1. Pb4CdZn3As6Sb2 (space group P1, #1): DFT-PBEsol formation enthalpy 0.06 eV atom⁻¹
2. In4Y2O9 (space group Cm, #8), under biaxial strain of -1% in the (001) plane: DFT-r2SCAN maximum distance from Y to its first-shell neighbors 2.526 Å, relative change in the (001) interplanar spacing 0.745 %
3. Ba5Sb2OSe (space group P4/mmm, #123): MACE-MPA-0 (machine-learned potential) average volume per atom 38.0 Å³ per atom
4. HgZnSb (space group P6_3mc, #186): rMS-RPBEl (remark: doubtful) DOS near EF (about ±0.2 eV) 0.442 states/eV per atom
5. Al2Pt2FeMnTi2 (space group P-4m2, #115): DFT (LDA) DOS near EF (about ±0.2 eV) 0.390 states/eV per atom, spin polarization ratio near the Fermi energy 28.83 %, maximum local spin moment 0.953 μ_B, magnetocrystalline anisotropy energy (positive for an easy axis) -0.016 meV per atom, magnetocrystalline anisotropy energy density (positive for an easy axis) -0.195 MJ/m³, orbital contribution to the magnetic moment of the most magnetic element -0.013 μ_B
6. In2Au3Pd3 (space group Pmmm, #47): TPSS (remark: doubtful: the k-mesh, or the interpolation on it, may be too coarse) DOS near EF (about ±0.2 eV) 0.367 states/eV per atom
7. K5AuP2 (space group R-3m): DFT-HSE06 calculated smallest direct gap 1.890 eV, Hill-averaged shear modulus GH 9.16 GPa, Hill Young's modulus EH 24.12 GPa, elastic tensor component C11 38.25 GPa, elastic tensor component C12 18.82 GPa, elastic tensor component C13 7.06 GPa
8. PbSiGe2 (space group Pmm2), -1.5% biaxial strain in the (001) plane: LAK calculated E_gap 0.00 eV
9. PdPtCo2 (space group Pmmm, #47): PET-OMat-S (machine-learned potential) average volume per atom 13.4 Å³ per atom
10. Ga5Al3Se7S (space group P3m1), +1.5% shear strain between [11-20] and [0001]: HSE06+D3(BJ) calculated E_gap 1.73 eV
11. C6H3F3 (space group C2/c), at 1.5 GPa: HSE06+D3(BJ) electron band mass 2.69 m₀
12. C22H18B2 (space group P2_1/c, #14), at 4 GPa: HSE06+D3 a-axis lattice constant 3.627 Å, length of lattice vector b 9.811 Å, cell length c 18.20 Å, ρ 1.559 g/cm³, average nearest-neighbor distance 1.162 Å, d_min(H–first shell) 1.078 Å